Computed values

compound; symmetry; functional; result; experiment
U₂RuIr₅; P4/mmm, #123; r²SCAN; "density 19.75 g/cm³; energy above competing phases 0 meV/atom; cohesive energy 7.26 eV/atom; states at Fermi level 0.66 per eV per atom"; -
LuB₂C; P4/mbm, #127; r²SCAN; "density 8.47 g/cm³; energy above competing phases 240 meV/atom; cohesive energy 6.47 eV/atom; states at Fermi level 0.25 per eV per atom"; -
RhSnS; P2₁/c, #14; GGA-PBE; "density 7.34 g/cm³; energy above competing phases 7 meV/atom; cohesive energy 4.47 eV/atom; states at Fermi level 0.02 per eV per atom"; -
GeSbI₂; P3m1, #156; r²SCAN; "density 4.99 g/cm³; energy above competing phases 37 meV/atom; cohesive energy 2.45 eV/atom"; -
perovskite ytterbium orthochromite; -; r²SCAN; "density 8.52 g/cm³; energy above competing phases -39 meV/atom; cohesive energy 5.80 eV/atom"; -
Ag4MgSnTe4; P4mm; HSEsol; density 7.42 g/cm³; -
AcSeF; P4/nmm, #129; r²SCAN+rVV10; "density 8.04 g/cm³; cohesive energy 5.91 eV/atom"; -
NaLiO; P4/nmm, #129; r²SCAN; "density 2.57 g/cm³; energy above competing phases 8 meV/atom; cohesive energy 3.49 eV/atom"; -
KNbWO₆; Pmn2₁, #31; GGA-PBEsol; density 5.68 g/cm³; -
MoOs₅Si₄; P4mm, #99; r²SCAN; "density 14.67 g/cm³; energy above competing phases 77 meV/atom; cohesive energy 6.74 eV/atom; states at Fermi level 0.41 per eV per atom"; -
Fe₂BeSi₂; P4/mmm, #123; r²SCAN+rVV10; "density 5.28 g/cm³; energy above competing phases 151 meV/atom; cohesive energy 4.81 eV/atom; states at Fermi level 0.63 per eV per atom"; -
Mg₃CdS₄; Cmmm, #65; r²SCAN+rVV10; "density 3.58 g/cm³; energy above competing phases 28 meV/atom; cohesive energy 3.83 eV/atom"; -
Zn₂In₂S₅; P6₃mc, #186; r²SCAN+rVV10; "density 4.41 g/cm³; energy above competing phases 85 meV/atom; cohesive energy 3.45 eV/atom"; -
Cu3AgZn4; Im-3m; r²SCAN; "density 8.75 g/cm³; energy above competing phases 57 meV/atom; cohesive energy 2.60 eV/atom; states at Fermi level 0.23 per eV per atom"; -
BaFeO₃; R3m, #160; PBE+U; density 5.92 g/cm³; BaFeO3 (perovskite type): density = 6.303 g/cm³ (X-ray cell volume)
LiCa₂Pt; Fm-3m, #225; r²SCAN; "density 5.12 g/cm³; energy above competing phases 83 meV/atom; cohesive energy 3.40 eV/atom; states at Fermi level 0.66 per eV per atom"; -
MnO (manganous oxide); Cmcm, #63; r²SCAN+U; "density 4.64 g/cm³; energy above competing phases 16 meV/atom"; MnO (Fm-3m): density = 5.37 g/cm³ (296 K)
KRhP; P4/nmm; r²SCAN; "density 3.52 g/cm³; energy above competing phases -18 meV/atom; cohesive energy 3.95 eV/atom; states at Fermi level 0.52 per eV per atom"; -
Li2CuTaSe4; Pma2; r²SCAN+rVV10; "density 4.51 g/cm³; energy above competing phases 40 meV/atom; cohesive energy 4.25 eV/atom"; -
LiMnTe₂; P312, #149; r²SCAN; "density 5.56 g/cm³; energy above competing phases 54 meV/atom; cohesive energy 3.03 eV/atom; states at Fermi level 0.30 per eV per atom"; -
Rb₂Ni₃Se₄; P6₃/mmc, #194; GGA-PBE; "density 4.53 g/cm³; cohesive energy 3.57 eV/atom"; -
MgMnMoO₄; Imm2, #44; r²SCAN; "density 5.07 g/cm³; cohesive energy 5.43 eV/atom"; -
L10 CrPt; -; r²SCAN; "density 14.36 g/cm³; cohesive energy 5.06 eV/atom; states at Fermi level 0.55 per eV per atom"; -
Co₃FeSe₈; R-3, #148; r²SCAN+rVV10; "density 7.24 g/cm³; energy above competing phases 17 meV/atom; cohesive energy 3.80 eV/atom; states at Fermi level 0.32 per eV per atom"; -
Hg₂Cd₃O₅; Cmcm, #63; r²SCAN; "density 9.35 g/cm³; energy above competing phases 28 meV/atom; cohesive energy 2.74 eV/atom"; -
PtICl; Pc, #7; r²SCAN+D4; density 7.20 g/cm³; -
RbNaRu₂O₆; R3, #146; r²SCAN; "density 4.14 g/cm³; energy above competing phases 11 meV/atom; cohesive energy 4.54 eV/atom"; -
La₂MnAlO₆; Pmc2₁, #26; r²SCAN+U; "density 6.57 g/cm³; energy above competing phases 13 meV/atom; states at Fermi level 0.04 per eV per atom"; -
Li₂(N₃)Br; P-4m2, #115; GGA-PBE; "density 2.03 g/cm³; energy above competing phases 49 meV/atom; cohesive energy 3.98 eV/atom"; -
K₂MnBr₆; Fm-3m, #225; r²SCAN+rVV10; "density 3.89 g/cm³; cohesive energy 2.93 eV/atom"; -
YWO₄Cl; C2/m, #12; r²SCAN; "density 5.06 g/cm³; energy above competing phases -31 meV/atom; cohesive energy 6.35 eV/atom"; -
LaCo₂Ni₂B₄; P-4, #81; GGA-PBE; "density 7.06 g/cm³; energy above competing phases 51 meV/atom; cohesive energy 5.83 eV/atom; states at Fermi level 0.56 per eV per atom"; -